Calculated properties

HSE06 on r²SCAN geometries run on amorphous InGaZnO4, Zn atom (with a share of the trapped electrons; neighbours O at 1.95, 2.00 and 2.14 Å; nearest metal Zn at 2.48 Å; 3.54 Å from the defect) at interstitial H (charge -1; as a hydroxyl; nearest metals Zn at 2.3 Å, In at 2.4 Å, Zn at 2.4 Å, Zn at 2.5 Å and Zn at 2.8 Å) (remark: such values missed their lab check; a learned potential made the glass; it may ionize in a larger cell; metals trap two of the electrons, and in HSE06 such forms are almost never as stable as charge +1; includes a lasting rearrangement of the glass) finished: quadrupole coupling C_Q of ⁶⁷Zn = 20.8 MHz, field-gradient asymmetry η = 0.62